According to r2SCAN, monoclinic Cu2Al2SeS3 in C2 has a density of 3.87 g/cm³, an energy above competing phases of 5 meV/atom and a cohesive energy of 4.21 eV/atom. Measurements on VAs (Pnma) find a density of 6.28 g/cm³. At the r2SCAN level, cubic VAs (vanadium arsenide) in Fm-3m (spin-unpolarized) shows a density of 6.64 g/cm³, a cohesive energy of 3.95 eV/atom and a states at Fermi level of 1.373 per eV per atom.